Computed values

r²SCAN run on Ba5In5Si (space group P-6m2) finished: electrons per atom (filled shells, Si 3p) = 4.0, band centre from the Fermi level (filled shells, Si 3p) = -0.71 eV
r²SCAN run on Bi3AuO7 (space group C2221) finished: electrons per atom (filled shells, Bi 6s) = 1.8, band centre from the Fermi level (filled shells, Bi 6s) = -8.65 eV, electrons per atom (filled shells, Bi 6p) = 1.3, band centre from the Fermi level (filled shells, Bi 6p) = -4.09 eV, electrons per atom (filled shells, Au 5d) = 8.3, band centre from the Fermi level (filled shells, Au 5d) = -5.81 eV
r²SCAN run on SnO (space group P212121) finished: electrons per atom (filled shells, Sn 5s) = 1.5, band centre from the valence band top (filled shells, Sn 5s) = -5.25 eV, electrons per atom (filled shells, Sn 5p) = 1.3, band centre from the valence band top (filled shells, Sn 5p) = -3.79 eV, electrons per atom (filled shells, O 2p) = 5.0, band centre from the valence band top (filled shells, O 2p) = -4.37 eV
r²SCAN run on AgGaAl (space group I4mm) finished: electrons per atom (filled shells, Al 3p) = 2.2, band centre from the Fermi level (filled shells, Al 3p) = -4.55 eV
r²SCAN run on BaCoAl4 (space group Pmma) finished: electrons per atom (filled shells, Ba 5p) = 5.9, band centre from the Fermi level (filled shells, Ba 5p) = -13.56 eV, electrons per atom (filled shells, Co 3d) = 8.1, band centre from the Fermi level (filled shells, Co 3d) = -1.62 eV, electrons per atom (filled shells, Al 3p) = 2.3, band centre from the Fermi level (filled shells, Al 3p) = -3.06 eV
r2SCAN+rVV10 run on Ag2InGaTe2Se2 (space group C2) finished: electrons per atom (filled shells, Ag 4d) = 9.9, band centre from the valence band top (filled shells, Ag 4d) = -3.55 eV, electrons per atom (filled shells, In 5s) = 1.1, band centre from the valence band top (filled shells, In 5s) = -6.16 eV, electrons per atom (filled shells, In 5p) = 1.6, electrons per atom (filled shells, Ga 4s) = 1.1
r²SCAN run on La4IrGe (space group P21/m) finished: electrons per atom (filled shells, La 5d) = 2.1, band centre from the Fermi level (filled shells, La 5d) = -1.77 eV, electrons per atom (filled shells, La 4f) = 0.2, band centre from the Fermi level (filled shells, La 4f) = -1.69 eV, electrons per atom (filled shells, Ir 5d) = 7.9, band centre from the Fermi level (filled shells, Ir 5d) = -2.82 eV
r²SCAN run on MgGe2 (space group R-3m) finished: electrons per atom (filled shells, Ge 4s) = 1.5, band centre from the Fermi level (filled shells, Ge 4s) = -8.92 eV, electrons per atom (filled shells, Ge 4p) = 3.1, band centre from the Fermi level (filled shells, Ge 4p) = -3.73 eV
r²SCAN run on cubic HfW2O8 finished: electrons per atom (filled shells, Hf 5d) = 1.6, band centre from the valence band top (filled shells, Hf 5d) = -3.30 eV, electrons per atom (filled shells, W 5d) = 3.1, band centre from the valence band top (filled shells, W 5d) = -3.66 eV, electrons per atom (filled shells, O 2p) = 4.8, band centre from the valence band top (filled shells, O 2p) = -2.10 eV
r²SCAN run on Gd3In (space group Pm-3m) finished: electrons per atom (filled shells, Gd 5d) = 2.1, band centre from the Fermi level (filled shells, Gd 5d) = -1.20 eV, electrons per atom (filled shells, Gd 4f) = 7.0, band centre from the Fermi level (filled shells, Gd 4f) = -5.44 eV, electrons per atom (filled shells, In 5s) = 1.1, band centre from the Fermi level (filled shells, In 5s) = -5.44 eV
r²SCAN run on ZnGa5Al2 (space group P-1) finished: electrons per atom (filled shells, Al 3p) = 1.9, band centre from the Fermi level (filled shells, Al 3p) = -4.85 eV
r²SCAN run on Zr2PTe (space group R3m) finished: electrons per atom (filled shells, Zr 4d) = 3.2, band centre from the Fermi level (filled shells, Zr 4d) = -3.19 eV, electrons per atom (filled shells, P 3p) = 3.7, band centre from the Fermi level (filled shells, P 3p) = -4.53 eV, electrons per atom (filled shells, Te 5s) = 1.7, band centre from the Fermi level (filled shells, Te 5s) = -12.74 eV
r²SCAN run on SrPt2SnSb (space group P4/nmm) finished: electrons per atom (filled shells, Sb 5s) = 1.7, band centre from the Fermi level (filled shells, Sb 5s) = -10.17 eV, electrons per atom (filled shells, Sb 5p) = 3.7, band centre from the Fermi level (filled shells, Sb 5p) = -3.96 eV
r2SCAN+U run on MgFeP2O7 (space group P-1) finished: electrons per atom (filled shells, Fe 3d) = 6.2, band centre from the valence band top (filled shells, Fe 3d) = -3.17 eV, electrons per atom (filled shells, P 3p) = 1.0, band centre from the valence band top (filled shells, P 3p) = -6.90 eV, electrons per atom (filled shells, O 2p) = 5.1, band centre from the valence band top (filled shells, O 2p) = -4.54 eV
r²SCAN run on V2Ru5GaB2 (space group P4/mbm) finished: electrons per atom (filled shells, V 3d) = 3.7, band centre from the Fermi level (filled shells, V 3d) = -1.98 eV, electrons per atom (filled shells, Ru 4d) = 7.3, band centre from the Fermi level (filled shells, Ru 4d) = -2.94 eV, electrons per atom (filled shells, Ga 4s) = 1.0, band centre from the Fermi level (filled shells, Ga 4s) = -7.56 eV
r²SCAN run on TaNb14Sb (space group P4/mmm) finished: electrons per atom (filled shells, Sb 5p) = 3.4, band centre from the Fermi level (filled shells, Sb 5p) = -4.31 eV
r²SCAN run on Hf3Cr2Ga6 (space group Pmmn) finished: electrons per atom (filled shells, Ga 4p) = 2.2, band centre from the Fermi level (filled shells, Ga 4p) = -3.53 eV
r2SCAN+rVV10 run on Sr2CaYTe4 (space group P2/m) finished: electrons per atom (filled shells, Y 4d) = 2.1, electrons per atom (filled shells, Te 5s) = 1.8, band centre from the Fermi level (filled shells, Te 5s) = -12.36 eV, electrons per atom (filled shells, Te 5p) = 5.1, band centre from the Fermi level (filled shells, Te 5p) = -3.96 eV
r²SCAN run on Ba6Ir2In (space group Immm) finished: electrons per atom (filled shells, In 5p) = 3.2, band centre from the Fermi level (filled shells, In 5p) = -0.71 eV
r2SCAN+rVV10 run on PdTeI2 (space group P-1) finished: electrons per atom (filled shells, Pd 4d) = 9.1, band centre from the valence band top (filled shells, Pd 4d) = -3.07 eV, electrons per atom (filled shells, Te 5s) = 1.9, band centre from the valence band top (filled shells, Te 5s) = -11.67 eV, electrons per atom (filled shells, Te 5p) = 3.8, band centre from the valence band top (filled shells, Te 5p) = -3.81 eV
r²SCAN run on CsGaBP2O8(OH) (space group P21/c) finished: electrons per atom (filled shells, H 1s) = 0.3, band centre from the valence band top (filled shells, H 1s) = -6.88 eV, electrons per atom (filled shells, B 2p) = 1.1, band centre from the valence band top (filled shells, B 2p) = -6.63 eV, electrons per atom (filled shells, P 3p) = 1.1, band centre from the valence band top (filled shells, P 3p) = -5.23 eV
r2SCAN+U+rVV10 run on CsMnCl3 (space group R-3m) finished: electrons per atom (filled shells, Cs 5p) = 6.0, band centre from the valence band top (filled shells, Cs 5p) = -6.66 eV, electrons per atom (filled shells, Mn 3d) = 5.2, band centre from the valence band top (filled shells, Mn 3d) = -2.75 eV, electrons per atom (filled shells, Cl 3p) = 5.7, band centre from the valence band top (filled shells, Cl 3p) = -2.16 eV
r2SCAN+rVV10 run on C9H20LiN3O2S (space group P-1) finished: electrons per atom (filled shells, H 1s) = 0.7, band centre from the valence band top (filled shells, H 1s) = -5.56 eV, electrons per atom (filled shells, S 3p) = 1.6, band centre from the valence band top (filled shells, S 3p) = -7.46 eV
r2SCAN+U run on Bi2CuO4 (space group I4cm) finished: electrons per atom (filled shells, Bi 6s) = 1.7, band centre from the valence band top (filled shells, Bi 6s) = -8.87 eV, electrons per atom (filled shells, Bi 6p) = 1.5, band centre from the valence band top (filled shells, Bi 6p) = -3.51 eV, electrons per atom (filled shells, Cu 3d) = 9.2, band centre from the valence band top (filled shells, Cu 3d) = -3.71 eV
r²SCAN run on Mg3Rh3Zn2B (space group P-62m) finished: electrons per atom (filled shells, Rh 4d) = 8.6, band centre from the Fermi level (filled shells, Rh 4d) = -2.70 eV, electrons per atom (filled shells, Zn 3d) = 10, band centre from the Fermi level (filled shells, Zn 3d) = -7.75 eV, electrons per atom (filled shells, B 2p) = 2.6, band centre from the Fermi level (filled shells, B 2p) = -4.27 eV
r2SCAN+rVV10 run on C10H7Cu3I2N2S (space group C2/m) finished: electrons per atom (filled shells, Cu 3d) = 9.8, band centre from the valence band top (filled shells, Cu 3d) = -1.81 eV, electrons per atom (filled shells, C 2p) = 2.6, band centre from the valence band top (filled shells, C 2p) = -5.91 eV, electrons per atom (filled shells, N 2p) = 3.2, band centre from the valence band top (filled shells, N 2p) = -6.12 eV
r2SCAN+U run on BaTbMn2O6 (space group Cmmm) finished: electrons per atom (filled shells, O 2p) = 5.1, band centre from the Fermi level (filled shells, O 2p) = -3.50 eV
r²SCAN run on CuV2S4 (space group F-43m) finished: electrons per atom (filled shells, Cu 3d) = 9.6, band centre from the valence band top (filled shells, Cu 3d) = -2.52 eV, electrons per atom (filled shells, V 3d) = 3.7, band centre from the valence band top (filled shells, V 3d) = -2.52 eV, electrons per atom (filled shells, S 3p) = 4.7, band centre from the valence band top (filled shells, S 3p) = -3.84 eV
r²SCAN run on NaAcCd2O4 (space group I4/mmm) finished: electrons per atom (filled shells, O 2p) = 5.0, band centre from the valence band top (filled shells, O 2p) = -1.80 eV
r²SCAN run on HfNi5Ge (space group P4/mmm) finished: electrons per atom (filled shells, Ge 4p) = 3.2, band centre from the Fermi level (filled shells, Ge 4p) = -4.48 eV
r2SCAN+rVV10 run on C6S4I4 (space group P-1) finished: electrons per atom (filled shells, C 2p) = 3.1, electrons per atom (filled shells, S 3p) = 3.9, band centre from the valence band top (filled shells, S 3p) = -5.44 eV, electrons per atom (filled shells, I 5p) = 4.9, band centre from the valence band top (filled shells, I 5p) = -3.75 eV
r²SCAN run on BaRuIrP2 (space group I-4m2) finished: electrons per atom (filled shells, Ba 5p) = 6.0, band centre from the Fermi level (filled shells, Ba 5p) = -14.35 eV, electrons per atom (filled shells, Ru 4d) = 7.4, band centre from the Fermi level (filled shells, Ru 4d) = -3.22 eV, electrons per atom (filled shells, Ir 5d) = 7.9, band centre from the Fermi level (filled shells, Ir 5d) = -4.05 eV